r2SCAN+SOC predicts that monoclinic La4N2Te2Se (C2/m) (remark: The undoped crystal's own electrons and holes change the coefficient by 10 μV/K or more up to 10¹⁸ per cm³ at 900 K, and the second set's often at heavier doping and lower temperature too. Those values hang on the gap, and on giving electrons and holes the same relaxation time. r2SCAN usually makes a gap too narrow. HSE06 gives these bands a gap of 1.21 eV) has a σ/τ in the direction of maximum conductivity at zero doping and T = 600 K of 0.0016 ×10¹⁸ per Ω m s, a σ/τ in the direction of maximum conductivity at zero doping and T = 900 K of 0.061 ×10¹⁸ per Ω m s, a σ/τ (no doping, second principal direction, T = 600 K) of 0.0012 ×10¹⁸ per Ω m s, a σ/τ (no doping, second principal direction, T = 900 K) of 0.033 ×10¹⁸ per Ω m s, a σ_3/τ (undoped, 600 K) of 0.00065 ×10¹⁸ per Ω m s and a σ_3/τ (undoped, 900 K) of 0.017 ×10¹⁸ per Ω m s.

r2SCAN+SOC gives HgCd3O4 (Pmn21) (remark: The undoped crystal's own electrons and holes change the coefficient by 10 μV/K or more up to 10²⁰ per cm³ at 300 K, up to 10²⁰ at 600 K and up to 10²¹ at 900 K, and the second set's often at heavier doping and lower temperature too. Those values, of which some even have their sign reversed, hang on the gap, and on giving electrons and holes the same relaxation time. r2SCAN usually makes a gap too narrow. HSE06 gives these bands a gap of 0.56 eV) an intrinsic conductivity normalised by the relaxation time τ at 300 K of 1.1 ×10¹⁸ per Ω m s, an intrinsic conductivity normalised by the relaxation time τ at 600 K of 3.0 ×10¹⁸ per Ω m s and an intrinsic conductivity normalised by the relaxation time τ at 900 K of 5.4 ×10¹⁸ per Ω m s.

HSE06+SOC gives tetragonal Hg4BeSe5 (I-4) an intrinsic conductivity normalised by the relaxation time τ at 300 K of 6.6e-05 ×10¹⁸ per Ω m s, an intrinsic conductivity normalised by the relaxation time τ at 600 K of 0.026 ×10¹⁸ per Ω m s and an intrinsic conductivity normalised by the relaxation time τ at 900 K of 0.23 ×10¹⁸ per Ω m s.

r2SCAN+SOC predicts that monoclinic YCu2ScTe4 (P2/m) (remark: The undoped crystal's own electrons and holes change the coefficient by 10 μV/K or more up to 10¹⁸ per cm³ at 300 K, up to 10¹⁹ at 600 K and up to 10²⁰ at 900 K, and the second set's often at heavier doping and lower temperature too. Those values hang on the gap, and on giving electrons and holes the same relaxation time. r2SCAN usually makes a gap too narrow. HSE06 gives these bands a gap of 0.49 eV) has a σ_3/τ (undoped, 300 K) of 0.044 ×10¹⁸ per Ω m s, a σ_3/τ (undoped, 600 K) of 0.47 ×10¹⁸ per Ω m s and a σ_3/τ (undoped, 900 K) of 1.6 ×10¹⁸ per Ω m s.

HSE06+SOC gives CaP2 (P21/c) an intrinsic conductivity normalised by the relaxation time τ at 900 K of 0.00058 ×10¹⁸ per Ω m s.

HSE06+SOC predicts that monoclinic PtSnSe4 (P2/m) has a σ/τ in the direction of maximum conductivity at zero doping and T = 600 K of 0.0052 ×10¹⁸ per Ω m s, a σ/τ in the direction of maximum conductivity at zero doping and T = 900 K of 0.14 ×10¹⁸ per Ω m s, a σ/τ (no doping, second principal direction, T = 600 K) of 0.0018 ×10¹⁸ per Ω m s, a σ/τ (no doping, second principal direction, T = 900 K) of 0.052 ×10¹⁸ per Ω m s, a σ_3/τ (undoped, 600 K) of 0.0012 ×10¹⁸ per Ω m s and a σ_3/τ (undoped, 900 K) of 0.041 ×10¹⁸ per Ω m s.

r2SCAN+SOC gives orthorhombic Bi2SeS2 (Immm) (remark: The undoped crystal's own electrons and holes change the coefficient by 10 μV/K or more up to 10¹⁹ per cm³ at 600 K and up to 10²⁰ at 900 K, and the second set's often at heavier doping and lower temperature too. Those values, of which some even have their sign reversed, hang on the gap, and on giving electrons and holes the same relaxation time. r2SCAN usually makes a gap too narrow. HSE06 gives these bands a gap of 0.41 eV) an intrinsic conductivity normalised by the relaxation time τ at 300 K of 0.0050 ×10¹⁸ per Ω m s, an intrinsic conductivity normalised by the relaxation time τ at 600 K of 0.36 ×10¹⁸ per Ω m s and an intrinsic conductivity normalised by the relaxation time τ at 900 K of 2.0 ×10¹⁸ per Ω m s.

r2SCAN+SOC predicts that tetragonal SrCuSeF (P4/nmm) has an intrinsic a-axis conductivity per unit relaxation time (σ_a/τ) at T = 900 K of 0.00021 ×10¹⁸ per Ω m s and a conductivity-to-relaxation-time ratio (undoped, c direction, 900 K) of 0.00011 ×10¹⁸ per Ω m s.